Simulation summary

Formula	Case	Functional	Remark	Isotropic ³⁵Cl hyperfine coupling a [MHz]	Axial ³⁵Cl hyperfine coupling b (A∥ = a + 2b) [MHz]
baddeleyite (zirconia)	silicon-on-zirconium substitution next to a chlorine-on-oxygen substitution, charge 0, spin 1/2, on the O site with 3 Zr at a mean 2.09 Å, about C1 symmetry, nucleus: Cl with 1 Si at 2.35 Å, 2 Zr at 2.54 Å and 1 O at 2.70 Å, part of the defect, 2.54 Å from the atom with the most spin	PBEsol on HSE06 geometries	this charge is never the stable one; the isotropic part lacks core polarization; in a test radical the isotropic part was over 25% off the all-electron value	0.02	0.61
4H-silicon carbide	scandium-on-silicon substitution next to a chlorine-on-carbon substitution, 4H polytype, charge -1, spin 1/2, on the hexagonal site of C and the quasi-cubic site of Si, about C1 symmetry, nucleus: Cl with 2 Si at 2.14 to 2.38 Å and 1 Sc at 2.33 Å, part of the defect, 2.38 Å from the atom with the most spin	HSE	the isotropic part lacks core polarization; in a test radical the isotropic part was over 25% off the all-electron value	45.9	2.55